Calculated properties

Q: What does DFT-HSE06 give for tetragonal Ti-V-Ag compound Ti2VAg in P42/mmc, No. 131?
A: The computed band gap is 0.0 eV.